Computed values

r2SCAN run on NbN [Fm-3m], in tension along [111], other stresses relaxed (remark: in r2SCAN the structure is unstable, or nearly so, even before it's strained) finished: separation of the niobium–nitrogen neighbours most extended by the load at 12.5% applied tensile strain = 2.237 angstrom, separation of the niobium–nitrogen neighbours most extended by the load at 15% applied tensile strain = 2.247 angstrom, separation of the niobium–nitrogen neighbours most extended by the load at 17.5% applied tensile strain = 2.260 angstrom, separation of the niobium–nitrogen neighbours most extended by the load at 20% applied tensile strain = 2.274 angstrom, separation of the niobium–nitrogen neighbours most extended by the load at 22.5% applied tensile strain = 2.290 angstrom, separation of the niobium–nitrogen neighbours most extended by the load at 25% applied tensile strain = 2.307 angstrom